Simulation summary

## Mo3Ga4 [Immm], on the lattice of Nb3Ga4
GGA-PBEsol results
avg. NN distance rNN: 2.509 Å
average first-shell bond length around the Mo site: 2.834 Å